DFT results

1. YCuZnP2 (yttrium copper zinc phosphide) (space group P3m1): DFT (r2SCAN) E(VB) − E(VB−1) 0.00 eV
2. HgGa2Br8 (mercury gallium bromide) (space group C2/c): r2SCAN+rVV10 mean net atomic charge of Hg from Bader analysis 0.78 e, mean net atomic charge of Ga from Bader analysis 1.40 e, mean net atomic charge of Br from Bader analysis -0.45 e
3. Ba2CoTeO6 (space group Fm-3m): r2SCAN+U mean atomic spin moment of cobalt including its induced spin density 3 μ_B
4. Cu4P (copper phosphide) (space group I-42m): DFT (r2SCAN) unscreened Drude plasma energy 4.53 eV, minimum unscreened ħω_p over polarizations 3.32 eV, ħω of the lowest plasmon 16.46 eV, threshold photon energy ħω_ib for interband absorption 0.31 eV, solar absorptance α_s (opaque) 45 %, luminous transmittance of a 10 nm thick film 19 %